Computed values

crystal	system	theory	total spin population on the As atoms [electrons]	total spin population on the Ga atoms [electrons]
GaAs	antisite arsenic on the gallium sublattice, +1 charge state, S = 1/2, nearly tetrahedral (Td) symmetry	PBEsol on HSE06 geometries	0.82	0.18